Simulation summary

crystal  symmetry  system  theory  remark  result
α-cristobalite SiO₂(101) surface with 2.4 OSi(CH3)3 and 2.4 OH groups per nm²  -  B atom (bonded to 3 F, and to O of the surface) of intact adsorbed BF3, coverage = 0.61/nm2  PBEsol ΔSCF on r2SCAN+rVV10 geometries  not checked against measurements; one of several forms of this termination  boron 1s core-electron binding energy shift (ΔCEBE) from B bonded to 3 F in gaseous BF₃ -2.93 eV
β-Si₃N₄(0001) surface with 6.0 NH₂ and 6.0 NH groups per nm²  -  B atom (bonded to 3 C, and to N of the surface) of intact adsorbed BMe3, coverage = 0.67/nm2  r2SCAN ΔSCF on r2SCAN+rVV10 geometries  not checked against measurements  core-level B 1s binding-energy shift (relative to B bonded to 3 C in gaseous BMe3) -3.69 eV; initial-state part of the B 1s shift (relative to B bonded to 3 C in gaseous BMe3) -1.96 eV; final-state (screening) part of the B 1s shift (relative to B bonded to 3 C in gaseous BMe3) -1.73 eV
bare RuAl (110) substrate  -  B atom (bonded to 4 H and B) of intact adsorbed B2H6, coverage = 1.00/nm2  PBEsol ΔSCF on r2SCAN+rVV10 geometries  not checked against measurements; at best metastable, as a reacted form is lower; a charge-transfer final state, so the main line may lie higher  EB(B 1s) + Φ(adsorbate-free surface) − EB(B 1s, B bonded to 4 H and B in B₂H₆ gas) -2.58 eV
4H-SiC  P63mc  B on C's site next to F on C's site, 4H polytype, charge 0, on the C site with 4 Si at 1.89 Å, atom: B with 4 Si at 1.92 to 1.97 Å, part of the defect  PBEsol ΔSCF on r2SCAN geometries  such values missed their lab check, which had only other elements  B 1s BE shift referenced to the boron-on-silicon defect with charge -1 -2.85 eV
Mo(110) with half a monolayer of O adsorbed at three-fold hollows in a (2×1) pattern  -  B atom (in BCl2; bonded to 2 Cl, and to O of the surface) of reacted BCl3 (split into BCl2 (on Mo and O) and Cl (on Mo)), coverage = 0.89/nm2  r2SCAN ΔSCF on r2SCAN+rVV10 geometries  not checked against measurements; other products may be lower  B 1s binding energy shift relative to B bonded to 3 Cl in gas-phase BCl₃, with the work function of the adsorbate-free surface added -2.86 eV; B 1s BE shift due to initial-state effects, relative to B with bonds to 3 Cl in BCl₃ vapor, with the adsorbate-free surface's WF added 0.00 eV; final-state (FS) term of the B 1s CLS (ref. B bound to 3 Cl in BCl₃ gas, adsorbate-free surface WF added) -2.86 eV
clean CoSi₂(111) with the surface stacking sequence Si/Co/Si  -  B atom (bonded to 3 Cl, and to Co of the surface) of intact adsorbed BCl3, coverage = 0.91/nm2  RPBE ΔSCF on r2SCAN+rVV10 geometries  not checked against measurements; at best metastable, as a reacted form is lower  B 1s binding energy shift relative to B bonded to 3 Cl in gas-phase BCl₃, with the work function of the adsorbate-free surface added -2.82 eV
cubic boron arsenide  F4̄3m  vacancy on the boron sublattice paired with interstitial hydrogen, charge -2, atom: B with 4 As at 2.05 to 2.08 Å, 3.4 Å from the defect  r2SCAN ΔSCF  such values missed their lab check, which had only other elements  B 1s XPS chemical shift relative to the defect-free host -0.96 eV; initial-state component of the boron 1s XPS chemical shift, referenced to the defect-free host -0.95 eV; ΔEB(B 1s) due to final-state effects (vs. the pristine host) -0.01 eV
h-BN  P63/mmc  vacancy of N, at the measured lattice, charge -1, atom: B with 3 N at 1.43 to 1.45 Å, 2.9 Å from the defect  r2SCAN ΔSCF  such values missed their lab check, which had only other elements  B 1s XPS chemical shift relative to the defect-free host -1.78 eV; initial-state component of the boron 1s XPS chemical shift, referenced to the defect-free host -1.43 eV; ΔEB(B 1s) due to final-state effects (vs. the pristine host) -0.35 eV
wurtzite GaN  P63mc  B on Ga's site next to a vacancy of Ga, charge -3, atom: B with 4 N at 1.50 to 1.72 Å, part of the defect  HSE06 ΔSCF on r2SCAN geometries  such values missed their lab check, which had only other elements  B 1s BE shift referenced to the boron-on-gallium defect with charge 0 -1.49 eV
a-Al₂O₃ functionalized with OH at 7.2 groups/nm²  -  B atom (bonded to 3 H, and to O of the surface) of intact adsorbed BH3, coverage = 0.90/nm2  PBEsol ΔSCF on r2SCAN+rVV10 geometries  not checked against measurements; one small patch, and a learned potential made the glass; the surface is metastable, as it has a lower form; a bond of the surface opens  boron 1s core-electron binding energy shift (ΔCEBE) from B bonded to 3 H in gaseous BH₃ -4.17 eV
pristine (010) facet of Pnma NiSi (smallest lattice constant b)  -  B atom (bonded to 4 H and B, and to 2 Ni of the surface) of intact adsorbed B2H6, coverage = 0.89/nm2  RPBE ΔSCF on r2SCAN+rVV10 geometries  not checked against measurements; the thin slab distorts; the surface is metastable, as it has a lower form; at best metastable, as a reacted form is lower; a bond of the surface opens  EB(B 1s) + Φ(adsorbate-free surface) − EB(B 1s, B bonded to 4 H and B in B₂H₆ gas) -1.86 eV
TiN(111) with a mixed O/OH termination (O:OH = 2:1) filling all sites of the next N layer  -  B atom (bonded to 3 Cl, and to O of the surface) of intact adsorbed BCl3, coverage = 1.08/nm2  r2SCAN ΔSCF on r2SCAN+rVV10 geometries  not checked against measurements; an idealized termination  B 1s binding energy shift relative to B bonded to 3 Cl in gas-phase BCl₃, with the work function of the adsorbate-free surface added -3.43 eV; B 1s BE shift due to initial-state effects, relative to B with bonds to 3 Cl in BCl₃ vapor, with the adsorbate-free surface's WF added -1.41 eV; final-state (FS) term of the B 1s CLS (ref. B bound to 3 Cl in BCl₃ gas, adsorbate-free surface WF added) -2.02 eV
bare NiAl (110) substrate  -  B atom (in B2H5; bonded to 3 H and B, and to Ni and Al of the surface) of reacted B2H6 (split into B2H5 (on Al and Ni) and H (on Ni)), coverage = 1.08/nm2  r2SCAN ΔSCF on r2SCAN+rVV10 geometries  not checked against measurements; other products may be lower  EB(B 1s) + Φ(adsorbate-free surface) − EB(B 1s, B bonded to 4 H and B in B₂H₆ gas) -3.23 eV; initial-state term of ΔEB(B 1s) relative to B bonded to 4 H and B in gaseous B₂H₆ (adsorbate-free work function φ added to the surface EB) 0.41 eV; final-state contribution ΔE_final to the B 1s BE shift from B bonded to 4 H and B in gaseous B₂H₆ (vacuum-referenced by adding the adsorbate-free surface's work function) -3.64 eV
adsorbate-free Si(100) with buckled Si-Si dimers in a p(2×2) arrangement  -  B atom (in B2H6; bonded to 4 H) of reacted B2H6 (rearranged), coverage = 0.85/nm2  r2SCAN ΔSCF on r2SCAN+rVV10 geometries  not checked against measurements; other products may be lower  B 1s core-level shift with respect to B bound to 4 H and another B in gaseous B₂H₆ -2.57 eV; B 1s chemical shift in the initial-state approximation, referenced to boron bonded to 4 H and one B in the free B₂H₆ molecule 0.22 eV; relaxation contribution to the B 1s chemical shift, referenced to boron bonded to 4 H and one B in the free B₂H₆ molecule -2.79 eV
HfO₂(1̄11) (monoclinic, clean surface)  -  B atom (bonded to 4 H and B; one of 2 alike) of intact adsorbed B2H6, coverage = 0.76/nm2  r2SCAN ΔSCF on r2SCAN+rVV10 geometries  not checked against measurements; at best metastable, as a reacted form is lower  B 1s core-level shift with respect to B bound to 4 H and another B in gaseous B₂H₆ -0.76 eV; B 1s chemical shift in the initial-state approximation, referenced to boron bonded to 4 H and one B in the free B₂H₆ molecule 0.77 eV; relaxation contribution to the B 1s chemical shift, referenced to boron bonded to 4 H and one B in the free B₂H₆ molecule -1.53 eV